* ScZrW4 [F-43m]: DFT (PBEsol) incompressibility 212 GPa